Calculated properties

the gas-phase dissociative electron attachment e⁻ + InCl2I → InCl2 + I⁻ by CCSD(T)//ωB97X-D3(BJ) (remark: not checked against measurements) => 0 K thermochemical limit for the reaction -0.33 eV
Cl-terminated Si(001)-(2×1) under +1.5% in-plane strain, reaction C (second layer) + Si (top layer) → C (top layer) + Si (second layer) (direct exchange between the top two layers; the two bonded atoms swap places directly, with no adatom or vacancy to help), 2.44 nm² cell by rev-vdW-DF2//r2SCAN+rVV10 (remark: not checked against measurements) => ΔE$_{rxn}$ 1.16 eV
Co at the (10-11)[1-210] symmetric tilt grain boundary in hcp Ru, one solute atom per 0.66 nm² by r²SCAN (remark: only its sign was checked against measurements) => change in Griffith work of interfacial separation per solute atom (Rice-Wang, negative if embrittling), solute at the energetically preferred site on either fracture surface -0.15 eV, solute-induced change in work of separation, with the solute at its most stable site on either fracture surface -0.04 J/m^2
diamond cubic Si [Fd-3m], substitutional vanadium dopant, charge 0, spin 1/2, about D2d symmetry, nucleus: Si with 4 Si at 2.35 to 2.36 Å, 5.98 Å from the atom with the most spin, mean of 8 alike by PBEsol on HSE06 geometries (remark: the ground state is unsure; not a gapped ground state in this method; sensitive to the k-mesh; the isotropic part lacks core polarization) => isotropic part of the ²⁹Si hyperfine tensor 2.31 MHz, b(²⁹Si) (A∥ = a + 2b) 0.25 MHz
amorphous In-Ga-Zn oxide (In:Ga:Zn = 3:1:2), O atom (neighbours Zn at 1.97 Å (which has 4 O), In at 2.10 Å (6 O), In at 2.16 Å (5 O), In at 2.31 Å (5 O)), defect-free, quenched sample 1, 1 eV broadening, energy scale calibrated to ZnO's measured peak by r2SCAN with half a core hole (remark: not checked against measurements; a learned potential made the glass) => oxygen K-edge photoabsorption cross section at peak 1 of 2 1.14 Mb, O K-edge XAS intensity at the top of peak 2 of 2 (as a cross section) 0.99 Mb
8-formula-unit SrTiO$_{3}$ perovskite supercell with 5 Ba substituted for Sr, one quasi-random cell, stress-free, space group Cm by r2SCAN+rVV10 (remark: not checked against measurements) => largest O displacement magnitude u$_{max}$ from ideal positions 0.06 Å
gas-phase EI fragmentation pathway SiHFBr$_{2}$ + e⁻ → SiHFBr + Br⁺ + 2e⁻ by r2SCAN-D4//ωB97X-D3(BJ) (remark: not checked against measurements) => 0 K thermochemical limit for the reaction 15.80 eV
O interstitial in an amorphous In-Zn mixed oxide (In:Zn = 1:2 by moles of metal), at a site where it rests at charge 0 as a peroxide ion, with O bonded to Zn at 1.99 Å, In at 2.13 Å, Zn at 2.45 Å, and O bonded to Zn at 2.08 Å, In at 2.30 Å, In at 2.31 Å by HSE06 (relaxed in HSE06) (remark: a learned potential made the glass; not checked against measurements, and a related check on crystals missed; one site in one model) => E$_{c}$ − ε(0/-1) 0.03 eV, acceptor ionization energy (0/-1) 2.05 eV
O-site vacancy in amorphous quaternary In–Ga–Zn–O, In:Ga:Zn = 5:1:3, mean over O sites bonded to 2 In + 1 Ga + 1 Zn by r²SCAN (remark: a learned potential made the glass; not checked against measurements) => E − ⟨E⟩ over O sites at q = +2 0.09 eV
one Pt atom on free-standing monolayer 1H-MoSe2 with a vacancy of one Mo and three of its Se neighbours (cut from the upper face), where it lands from above, in a periodic sheet of 77 atoms by HSE06+rVV10 on r2SCAN+rVV10 geometries => top filled electronic level, measured from the vacuum level on the side where the atom sits -5.68 eV, absolute LUMO level on the vacuum scale, atom side -4.79 eV
alpha-cristobalite SiO$_{2}$ (101) surface carrying 4.9 × 10¹⁴ single silanols/cm², loss peak (mostly the O-H stretch of OH bonded to Si) in the infrared difference spectrum (after less before, reacting groups only, field normal to the surface, 20 cm-1 line width) of the step O-H* + SiMe3Cl → O-SiMe2Cl* + CH4, 1.6 nm² cell by r2SCAN+rVV10 (remark: such values missed their lab check in r2SCAN+rVV10; the product may have lower forms) => wave number (harmonic) 3773 cm⁻¹
amorphous SiBCN with 8% H (modelled as Si28B24N54C8H10), reaction B-N + NH3 → B-NH2 + H-N of one molecule with one B-N bond, at one 1.58 Å bond picked as typical, with the attacked B bonded to 3 N, and the leaving N to 3 B and 1 Si at angles of 103°, 106° and 136° to the bond, at the transition state by r2SCAN+rVV10 (remark: the glass is a bond-switching model) => imaginary vibrational frequency with the remaining glass atoms frozen 706 cm⁻¹, separation between the B under attack and the departing N 2.74 Å, d(B–N) between the attacked atom and the N from the molecule 1.50 Å, separation between the incoming molecule's N and the transferred H 1.18 Å, distance between the leaving N and the transferred H 1.33 Å
molybdenite (MoS$_{2}$) [P6$_{3}$/mmc], $\mathrm{Gd_{Mo}}$ center by HSE (remark: not checked against measurements) => highest stable charge q 0.00 e, lowest stable defect charge state -2 e
(Li, P)-codoped w-GaN with Li on 4.17% and P on 4.17% of cation sites, stress-free, one quasi-random Ga44Li2P2N48 cell by r2SCAN+rVV10 (remark: not checked against measurements) => unit-cell edge length a 3.165 Å, unit-cell edge c 5.156 Å
OH-covered Cu$_{2}$O(100) (5.6 bridging OH per nm²), a model for native Cu oxide, reaction Ru(EtCp)2 → C14H17Ru* + H* (by C-H scission, and then H2O leaves to the gas; Ru(EtCp)2 = bis(ethylcyclopentadienyl)ruthenium) at a full inhibitor layer of acetylacetone (enol) (bound by Hacac + OH* → C5H7O2* + H2O; 2.8 per nm²), 1.43 nm² cell, gas at 10 Pa by transition-state theory on r2SCAN+rVV10 (remark: not checked against measurements; the product can fall back, so it assumes a further step that takes 1 s; with estimated vibrations) => base-10 logarithm of the per-site net rate in s⁻¹ at 150 °C, assuming no competing reactions -31.6, base-10 logarithm of the per-site net rate in s⁻¹ at 250 °C, assuming no competing reactions -26.4, base-10 logarithm of the per-site net rate in s⁻¹ at 350 °C, assuming no competing reactions -21.8
Hf(OH)$_{6}$²⁻ (aq), octahedral, singlet by ωB97M-V/SMD//B3LYP-D4 with no outer waters => minimum hafnium–hydroxide Wiberg bond index 0.61, highest Wiberg bond index (WBI) between Hf and a hydroxide ligand 0.65